First-principles data

LiPoO2Br (001) in No. 11, thickness t = 7.2 Å
functional: HSE06
calculated minimum direct band gap: 2.924 eV

RbInS2 in No. 166
functional: HSE06
electron effective mass: 0.22 m₀

magnesium metavanadate (MgV2O6) in No. 12, As on the O site (2-fold site), 1/36 substitution
functional: r2SCAN
total spin magnetic moment of the cell: 0.999 μB
largest on-site spin moment: 0.298 μB

Na2CdSnS4 in No. 82, Li on the Na site (site 2 of 2), 1/8 substitution
functional: HSE06
calculated widest gap in the density of states around E_F: 3.083 eV
calculated E_LUMO − E_HOMO: 3.083 eV

thallium(I) orthoborate (Tl3BO3) in No. 176, neutral Tl vacancy, pure-element reservoirs, 28-atom supercell
functional: SevenNet-l3i5 (machine-learned potential)
E_form: 1.02 eV

Pd6CuAl2 in Fmmm, (001) surface, 6.1 Å film
functional: r2SCAN+D3(BJ)
density of states within about 0.2 eV of the Fermi energy: 0.392 states/eV per atom

Sc4PAsSb2 in Imma
functional: PBEsol
formation energy from the elements: -1.18 eV per atom

ordered PbS0.75Te0.25 in No. 8, neutral S vacancy (6-fold site), pure-element reservoirs, 32-atom supercell
functional: PET-MAD-S 1.6 (machine-learned potential)
remark: doubtful: it includes the strain energy of another functional's geometry
E_form: 2.73 eV

LaRu2GeN (100) in No. 63, thickness t = 7.9 Å
functional: EV93
electron work function: 3.21 eV

PdNi, (11-20)-oriented film, ~8 Å thick, outermost Pd replaced by Ru
functional: GAM
density of states within about 0.2 eV of the Fermi energy: 1.492 states/eV per atom
electron spin polarization in an energy window around E_F: -65.51 %
largest on-site spin moment: 2.091 μB

Ca2Pd5PtAl4 in No. 65
functional: LDA
calculated band gap: 0.00 eV

MnNi2Zn in Fm-3m, (110) surface, 6.0 Å film
functional: r2SCAN+rVV10
net spin moment: 1.22 μB/atom

Li4HF3 in Pm-3m, neutral H vacancy, 32-atom cell
functional: HSE12s
calculated widest gap in the density of states around E_F: 4.100 eV
calculated E_LUMO − E_HOMO: 2.204 eV
total spin magnetic moment of the cell: 1 μB
largest on-site spin moment: 0.017 μB

In6PAs3Sb2 in No. 115, neutral P self-interstitial, pure-element reservoirs, 24-atom supercell
functional: PET-OMat-S (machine-learned potential)
E_form: 1.79 eV

Bi3InTe6 in No. 36, neutral Bi vacancy (site 1 of 2), pure-element reservoirs, 40-atom supercell
functional: HSE06
remark: doubtful: it includes the strain energy of another functional's geometry
E_form: 1.40 eV

NaPrTiO4 in P4/nmm, (100) surface, 7.4 Å film
functional: PBEsol
density of states within about 0.2 eV of the Fermi energy: 0.874 states/eV per atom
electron spin polarization in an energy window around E_F: 99.91 %
largest on-site spin moment: 1.794 μB